Calculated properties

GGA-PBEsol gives the orthorhombic SmVO3(001) surface (5.4 Å slab) a surface formation energy of 1.2 J/m2.
GGA-PBEsol predicts that the (001) surface of Sc2Te3 (Fddd) (18.2 Å film) has a surface formation energy of 0.4 J/m2.
r²SCAN predicts that the (001) surface of Au3Ag2In2 (P-1) (19.8 Å film) has a surface formation energy of 0.8 J/m2.
HSE gives the Ag2Cu3(101) surface (I4/mmm) (8.2 Å slab) (remark: doubtful: it includes the strain energy of another functional's geometry) a surface formation energy of 1.2 J/m2.